Simulation summary

We ran HISS on PtGe2 in Pnnm (-2% biaxial strain in the (001) plane) and found that its density of states within about 0.2 eV of the Fermi level is 0.275 states/eV per atom, its energy relative to the unstrained cell is 15.14 meV/atom and its mean in-plane stress, positive in tension is -6.662 GPa. We ran HSE06 on Mg<sub>3</sub>Sc<sub>2</sub>Rh in P4/mmm (remark: doubtful) and found that its density of states within about 0.2 eV of the Fermi level is 0.367 states/eV per atom. When HfNbC<sub>2</sub> in R-3m ((11-20) plane strained biaxially by +1%) is calculated with LDA (remark: doubtful: the average over energy may be far from the value at the Fermi level itself, and can even change the other way), the density of states within about 0.2 eV of the Fermi level is 0.316 states/eV per atom. We ran r2SCAN-L on Fe<sub>4</sub>TiSi<sub>3</sub> in P4/mmm and found that its density of states within about 0.2 eV of the Fermi level is 0.239 states/eV per atom. When ScZrPd<sub>4</sub>Ga<sub>2</sub> in P-6m2 is calculated with PBEsol, the density of states within about 0.2 eV of the Fermi level is 0.634 states/eV per atom, the shear modulus (Hill average) is 45.32 GPa, the Young's modulus (Hill average) is 123.5 GPa, the elastic constant C11 is 222.1 GPa, the elastic constant C12 is 133.4 GPa and the elastic constant C13 is 102.5 GPa. We ran r2SCAN on RuAgZn2 in P4/mmm (on the lattice of RuCuZn2) and found that its density of states within about 0.2 eV of the Fermi level is 0.328 states/eV per atom, its Drude plasma energy (mean over directions) is 5.340 eV, its Drude plasma energy (in the basal plane) is 5.673 eV, its Drude plasma energy (along c) is 4.601 eV, its resistivity times mean free path, ρλ (mean over directions) is 11.67 10⁻¹⁶ Ω m² and its resistivity times mean free path, ρλ (in the basal plane) is 9.999 10⁻¹⁶ Ω m². When Sr<sub>2</sub>CuZnO<sub>4</sub> in P4/mmm ((001) plane strained biaxially by +2%) is calculated with r2SCAN, the density of states within about 0.2 eV of the Fermi level is 0.092 states/eV per atom, the energy relative to the unstrained cell is 8.086 meV/atom and the mean in-plane stress, positive in tension is 3.923 GPa. When TaMoCo<sub>4</sub> in F-43m (fixed HfMoCo<sub>4</sub> cell) is calculated with PBEsol+SOC, the density of states within about 0.2 eV of the Fermi level is 1.784 states/eV per atom, the largest spin moment on one atom is 0.332 μB and the largest orbital moment on one atom, in size is 0.026 μB. We ran MS0 on Sr4ZnIn in P4/mmm and found that its density of states within about 0.2 eV of the Fermi level is 0.813 states/eV per atom. We ran HSE06 on CaMg<sub>2</sub>Au<sub>2</sub> in I4/mmm and found that its density of states within about 0.2 eV of the Fermi level is 0.363 states/eV per atom. We ran PBEsol on Cu<sub>8</sub>Ga in I4/mmm and found that its density of states within about 0.2 eV of the Fermi level is 0.308 states/eV per atom, its shear modulus (Hill average) is 53.95 GPa, its Young's modulus (Hill average) is 145.6 GPa, its elastic constant C11 is 261.3 GPa, its elastic constant C12 is 78.39 GPa and its elastic constant C13 is 143.4 GPa. When Lu<sub>2</sub>AsO<sub>2</sub> in I4/mmm is calculated with LDA, the density of states within about 0.2 eV of the Fermi level is 0.143 states/eV per atom.